Simulation summary

compound  space group  system  method  remark  result
SrGa₂GeSiO₈  C2/c, No. 15  -  r²SCAN  -  cell volume per atom 14.5 A^3/atom
ZrBe2C2  P-3m1  -  r²SCAN  -  calculated Eg 0.00 eV
LaCoC  P4₂/mmc, No. 131  double counting: fixed, bands: pbesol, kelvin: 600  PBEsol+DMFT at 600 K with a fixed double counting, paramagnetic  -  band gap of the paramagnetic state from DMFT 0.0 eV; DMFT mass enhancement 2.53; linear specific-heat coefficient γ (DMFT, per f.u.) 23.0 mJ/(mol K²); largest screened local moment along one axis from paramagnetic DMFT 0.76 μ_B; maximum DMFT instantaneous local moment √⟨m_z²⟩ 1.57 μ_B
Nb₅Pd  Cmmm, No. 65  -  r²SCAN  -  net magnetic moment μ 0.00 Bohr magnetons per atom
Zr3TiN5  C2/m  -  r²SCAN  -  enthalpy of formation -1.81 eV atom⁻¹
TiGeO₂  Pmmn, No. 59  -  r²SCAN+U  -  cell volume per atom 13.6 A^3/atom
NaMoAsS  R3m, No. 160  -  r²SCAN+rVV10  -  enthalpy of formation -0.77 eV atom⁻¹
spinel-type Fe₂AlO₄  -  -  r²SCAN+U  -  maximum magnetic moment on an individual atom 3.77 μ_B; spontaneous magnetization 0.00 T; energy of the lowest non-ferromagnetic order relative to the ferromagnetic state -4 meV per magnetic atom
1T-VS₂  -  j: 0.77, double counting: fixed, kelvin: 600  PBEsol+DMFT at 600 K with J = 0.77 eV and a fixed double counting  -  share of the density of states projected onto magnetic ions at the poorer gap edge in dynamical mean-field theory (0 if there is no gap or a wide band sets it) 0.00 %
ScMo₃Mn₈Al₆C₆  Cm, No. 8  -  r²SCAN  the magnetic order is undecided  net magnetic moment μ 0.00 Bohr magnetons per atom
Na₃Ba₃GaAs₄  P6₃mc, No. 186  -  G0W0@r²SCAN, before the exciton  -  calculated G₀W₀ quasiparticle gap (excitonic effects neglected) 1.22 eV
SiAs₂Se₅  P-1, No. 2  -  r²SCAN  -  cell volume per atom 29.1 A^3/atom
(01-12)-oriented CaSiF₆ surface  R-3, No. 148  -  r²SCAN  -  γ_surf 0.41 J m-2
Ag₂GaAlTe₄  I-4, No. 82  -  r²SCAN  -  cell volume per atom 30.7 A^3/atom
Y₂Zr₅O₁₃  P1, No. 1  -  r²SCAN  -  calculated Eg 4.41 eV
Ta₉Ir₂Cu  P-3c1, No. 165  -  r²SCAN  -  net magnetic moment μ 0.00 Bohr magnetons per atom